First-principles data

We ran optB88-vdW//rev-vdW-DF2 on the reaction Ru(PhEt)(chd)(g) + O3(g) → Ru(s) + PhEt(g) + C6H6(g) + O2(g) + H2O(g) (PhEt: ethylbenzene, chd: 1,3-cyclohexadiene) (remark: this method missed its lab check, putting depositions too far uphill) and found that its ΔE_elec of reaction is -4.86 eV, its thermodynamic driving force as ΔG of reaction at 200 °C, each gas at 1 bar is -6.45 eV, its thermodynamic driving force as ΔG of reaction at 300 °C, each gas at 1 bar is -6.78 eV and its thermodynamic driving force as ΔG of reaction at 400 °C, each gas at 1 bar is -7.10 eV.
We ran r2SCAN on HSE06 geometries on a tungsten–sulfur defect pair (W_Hf–S_O) in monoclinic hafnium dioxide [P21/c, #14] (charge +1, spin 1/2, on the O site with 4 Hf at a mean 2.20 Å, about C1 symmetry, nucleus: Hf with 7 O at 2.03 to 2.25 Å, 3.27 Å from the atom with the most spin, mean of 2 alike) (remark: hardly checked against measurements for such a metal; the isotropic part lacks core polarization) and found that its isotropic hyperfine coupling constant of ¹⁷⁷Hf is 8.66 MHz and its ¹⁷⁷Hf anisotropic hyperfine parameter b (A∥ = a + 2b) is 0.68 MHz.
We ran DFT-HSE06 on Ga on Al's site next to a vacancy of Al in wurtzite AlN [P63mc] (net spin 2 μB at charge +1 and 3 μB at charge 0) (remark: may be a broken-symmetry spin state; such values missed their lab check) and found that its emission linewidth at 0 K for electron capture by the +1 charge state is 0.44 eV and its spectral width of the emission at T = 0 K (h⁺ capture, initial q = 0) is 0.44 eV.
We ran r2SCAN+rVV10 on the reaction Cu(py)* + Cl* → Cu vacancy + CuCl(py)(g) (py = pyridine) at a top Cu atom (originally bonded to 3 Cl) on (110) CuCl surface (surface area of 1.60 nm² per cell) (remark: not checked against measurements; the whole slab distorted, so it may not be the real surface) and found that its energy to desorb the etch product is 1.92 eV.
We ran r2SCAN+rVV10 on a single H adatom on bare CoSi2(111), ending in a Si-Co-Si trilayer and found that its nearest-neighbour distance to Si at the saddle point for the most facile hop is 1.51 angstrom, its adatom z coordinate at the saddle point of the easiest hop, with the clean surface's topmost atom at z = 0 is 1.32 angstrom, its Bader charge at the transition state for the most favourable hop is -0.60 e and its adatom local spin magnetic moment, magnitude, by Hirshfeld analysis at the saddle of the minimum-barrier hop is 0.00 μB.
When additional Zn adatom on Mo(110) already carrying 14.3 Zn atoms/nm² (in-plane cell area 1.75 nm²) is calculated with optB88-vdW//rev-vdW-DF2 (remark: the same calculation in rev-vdW-DF2 missed its lab check on clean surfaces; the clean surface's cell may differ in width), the change in adsorbate binding energy from the clean surface (positive = weakened, negative = strengthened) is 0.77 eV.
We ran r2SCAN+rVV10 on the etch step (*Ge)2(*GeH)GeH + F2(g) → (*Ge)(*GeH)GeHF + *GeF (F2 breaking the Ge-Ge back bond) on Ge(100)-2×1 with the dangling bond of every dimer atom saturated by one H (simulation cell of 1.28 nm²) (remark: its k-points omit Γ, so the gap may be too wide) and found that its vacuum-aligned HOMO level of the starting slab is -4.93 eV, its LUMO level of the slab before the etch step (E_vac = 0) is -3.54 eV, its vacuum-aligned highest occupied level of the product slab, free of gaseous products is -5.30 eV and its E_LUMO of the reacted slab (E_vac = 0, any gas product removed) is -3.87 eV.
When the aqueous oxidation of the Si-Ge bond of Si(GeH3)3-GeH3 (a cluster model of SiGe) by H2O2 with HF (3 further explicit waters, etchant at 1 mol/L, its parts already together, one-step oxidation) is calculated with PBE0-D3(BJ)/SMD//B3LYP-D4 (remark: this method missed its lab check; ωB97M-V's barriers for Ge and SiGe are far above those from measured etch rates), the effective activation Gibbs energy at 25 °C (maximum rise above the lowest preceding minimum, reactants included) is 134.5 kJ/mol and the log10 of the per-bond transition state theory rate in s⁻¹ at 25 °C with 1 M preformed etchant complex is -10.8.
We ran rev-vdW-DF2//r2SCAN+rVV10 on the reaction GeH4(g) + H* → GeH3* + H2(g) (exchange with a surface group; the molecule's Ge atom gives one of its own H atoms to the leaving group, and takes the surface's) at a surface N atom on GaN(000-1) surface with hydrogen adatoms (θ(H) = 3/4, in-plane cell area 1.05 nm²) (remark: not checked against measurements; a lower path may exist) and found that its activation barrier from an intermediate is 2.89 eV, its transition-state energy relative to the separated reactants is 2.33 eV and its E_b,rev referenced to the adsorbed products is 2.29 eV.
When gaseous InMe2(NH2) (name: amidodimethylindium) is calculated with G0W0@ωB97X-D3(BJ)//ωB97X-D3(BJ), the E_B of occupied level 1 (numbered from the HOMO, degenerate levels grouped) is 8.9 eV.
When near-interfacial O_i defect in an a-La2O3/a-SiO2 stack (a-La2O3, 2.7 Å from interface 1, neighbours 2 La + 1 O at q = 0, 3 La + 1 Si at q = -2) is calculated with DFT-r2SCAN (remark: one site in one model; includes a wider rearrangement of the stack; the defect moves or rebonds away from this site; not converged with the cell's size; the same calculation in HSE06 missed its lab check), the (0/-2) charge transition level above the VBM of amorphous La2O3 is 0.77 eV.
When carbon-doped polar orthorhombic ZrO2 (space group Pca2_1), C on 1.56% of anion sites, compensating V_O on 1.56% of O sites (Zr32CO62 simulation cell under stress-free conditions, homogeneous 180° switching through the Pbcm structure with oxygen crossing the metal-atom planes) is calculated with r2SCAN+rVV10, the average relative displacement of anions and cations on polarization reversal is 0.763 angstrom and the anion effective charge Z_eff averaged over its displacement is -2.09 e.
When gaseous Mo(C4H7)(C5H5)(CO)2 (C4H7 has SMILES C=C([CH2-])C) (from the crystal with space group P21/c, 4 formula units per primitive cell, hypothetical packing copied from the Cr analogue) is calculated with rev-vdW-DF2, the harmonic frequency of the softest vibrational mode is 33 cm^-1.
We ran r2SCAN+rVV10 + harmonic transition-state theory on rescaled r2SCAN geometries and vibrations on sulfur interstitial migration in tungsten silicide [I4/mmm, #139] (highest-D direction, (001) in-plane, exposed to H2S and H2 each at 1 bar, Henrian behavior and no compound precipitation assumed) (remark: not checked against measurements) and found that its log₁₀ of the permeability Φ (atoms m⁻¹ s⁻¹) at 100 °C is -92.4, its log₁₀ of the permeability Φ (atoms m⁻¹ s⁻¹) at 400 °C is -42.5 and its log₁₀ of the permeability Φ (atoms m⁻¹ s⁻¹) at 800 °C is -19.3.
We ran one-shot HSE06 on r2SCAN+rVV10 orbitals and geometries on a vacuum-separated ZrO2 (101) slab containing 6 cation planes and constructed from the tetragonal structure (space group P42/nmc) (hkl referred to a 3.6×3.6×5.2 Å cell, p(1×2) surface cell, clean surfaces, 2 Al substituting Zr and 1 O vacancy per 91 Å², dopants in the topmost cation layer) (remark: the same calculation in r2SCAN+rVV10 missed its lab check) and found that its Al segregation energy ΔE_seg (mid-film reference, negative when energetically preferred) is -0.452 eV per Al.
We ran r2SCAN with HSE06 band edges on interstitial gold (Au_i) in dysprosium(III) oxide [Ia-3, #206] (μ_i = μ_i(pure element) for every species) (remark: a lower state may be missing; the guest's 4f shell is frozen; not checked against measurements) and found that its ΔH_f (E_F = E_VBM + E_g/2) is 4.12 eV and its thermodynamically stable charge state at E_F = E_VBM + E_g/2 is 1 e.